| compound | system | theory | remark | result |
|---|---|---|---|---|
| NH adlayer/C49-TiSi2(021) (Si-terminated, a < c < b) | periodic surface cell of 1.36 square nanometres | optB88-vdW//rev-vdW-DF2 | not checked against measurements; the surface itself rearranges; lies above a mixture of thinner and denser layers in rev-vdW-DF2 | mean energy of formation per adsorbate from NH3(g) and H2(g) at 9.6 per nm² -0.62 eV; mean energy of formation per adsorbate from NH3(g) and H2(g) at 11.1 per nm² -0.57 eV |
| I/NiAl(100) adlayer system with atomic I on the Al termination | periodic surface cell of 1.0 square nanometres | RPBE//rev-vdW-DF2 | not checked against measurements | mean formation energy per adsorbate at 7.0 per nm², against I2(g) -1.51 eV; mean formation energy per adsorbate at 8.0 per nm², against I2(g) -1.21 eV; mean formation energy per adsorbate at 9.0 per nm², against I2(g) -0.94 eV |
| adlayer of dmpd on Ru(10-11) | 0.93 nm² cell, dmpd: 2,4-dimethylpentadienyl | r²SCAN+rVV10//rev-vdW-DF2 | not checked against measurements | mean energy of formation per adsorbate from CH4(g) and H2(g) at 1.1 per nm² 4.08 eV; mean energy of formation per adsorbate from CH4(g) and H2(g) at 2.2 per nm² 4.65 eV |
| SiCl adlayer on the Mo(321) surface | periodic surface cell of 1.11 square nanometres | optB88-vdW//rev-vdW-DF2 | at best metastable in rev-vdW-DF2 | adlayer formation energy per adsorbate at 0.9 nm⁻², from SiH4(g), HCl(g) and H2(g) -2.71 eV; adlayer formation energy per adsorbate at 2.7 nm⁻², from SiH4(g), HCl(g) and H2(g) -2.67 eV; adlayer formation energy per adsorbate at 3.6 nm⁻², from SiH4(g), HCl(g) and H2(g) -2.61 eV; adlayer formation energy per adsorbate at 5.4 nm⁻², from SiH4(g), HCl(g) and H2(g) -2.56 eV; adlayer formation energy per adsorbate at 10.8 nm⁻², from SiH4(g), HCl(g) and H2(g) -1.87 eV |
| atomic Cl adlayer on the Ni/Si-terminated NiSi(010) surface (b < a < c) | periodic surface cell of 1.16 square nanometres | optB88-vdW//rev-vdW-DF2 | not checked against measurements; the surface itself rearranges; at best metastable in rev-vdW-DF2 | mean formation energy per adsorbate at 12.1 per nm², against Cl2(g) -1.39 eV |
| layer of adsorbed (CH3)3CN on Mo/Si-terminated tetragonal MoSi2(110) | periodic surface cell of 1.25 square nanometres | RPBE//rev-vdW-DF2 | not checked against measurements; a forced packing, past saturation | adlayer formation energy per adsorbate at 4.0 nm⁻², from CH4(g), NH3(g) and H2(g) 4.49 eV |
| atomic F adlayer on Ir(111) | periodic surface cell of 1.03 square nanometres | RPBE//rev-vdW-DF2 | - | mean formation energy per adsorbate at 1.0 per nm², against F2(g) -2.20 eV; mean formation energy per adsorbate at 3.9 per nm², against F2(g) -2.16 eV; mean formation energy per adsorbate at 5.8 per nm², against F2(g) -2.13 eV; mean formation energy per adsorbate at 7.8 per nm², against F2(g) -2.12 eV; mean formation energy per adsorbate at 9.7 per nm², against F2(g) -2.09 eV; mean formation energy per adsorbate at 11.6 per nm², against F2(g) -2.07 eV |
| adsorbed SiH3 on the Si-terminated (112) surface of tetragonal WSi2 | periodic surface cell of 1.24 square nanometres | optB88-vdW//rev-vdW-DF2 | not checked against measurements | mean energy of formation per adsorbate from SiH4(g) and H2(g) at 7.2 per nm² -0.45 eV; mean energy of formation per adsorbate from SiH4(g) and H2(g) at 9.6 per nm² -0.13 eV |
| Si-terminated NbSi2(10-12) with additional Si adatoms on top | periodic surface cell of 1.53 square nanometres | r²SCAN+rVV10//rev-vdW-DF2 | not checked against measurements; the surface itself rearranges | mean energy of formation per adsorbate from SiH4(g) and H2(g) at 2.0 per nm² -0.41 eV; mean energy of formation per adsorbate from SiH4(g) and H2(g) at 3.9 per nm² -0.37 eV; mean energy of formation per adsorbate from SiH4(g) and H2(g) at 5.9 per nm² -0.34 eV |
| CH3C-covered Si-terminated TiSi(210) surface (cell axes b < c < a) | periodic surface cell of 0.97 square nanometres | RPBE//rev-vdW-DF2 | not checked against measurements | mean energy of formation per adsorbate from CH4(g) and H2(g) at 1.0 per nm² 2.46 eV; mean energy of formation per adsorbate from CH4(g) and H2(g) at 2.1 per nm² 2.47 eV; mean energy of formation per adsorbate from CH4(g) and H2(g) at 3.1 per nm² 2.47 eV; mean energy of formation per adsorbate from CH4(g) and H2(g) at 4.1 per nm² 2.47 eV; mean energy of formation per adsorbate from CH4(g) and H2(g) at 5.1 per nm² 2.60 eV; mean energy of formation per adsorbate from CH4(g) and H2(g) at 6.2 per nm² 2.72 eV |
| O/CoSi2(110) adlayer system with atomic O on the mixed Co/Si termination | periodic surface cell of 1.21 square nanometres | optB88-vdW//rev-vdW-DF2 | not checked against measurements; the surface itself rearranges; lies above a mixture of thinner and denser layers in rev-vdW-DF2 | mean formation energy per adsorbate at 7.4 per nm², against O2(g) -3.71 eV; mean formation energy per adsorbate at 12.4 per nm², against O2(g) -3.58 eV |
| N(CH3)2 adlayer on the Si/Ti-terminated Ti5Si3(0001) surface | periodic surface cell of 1.44 square nanometres | RPBE//rev-vdW-DF2 | not checked against measurements; its magnetic state may differ from rev-vdW-DF2's | adlayer formation energy per adsorbate at 4.2 nm⁻², from CH4(g), NH3(g) and H2(g) 2.08 eV |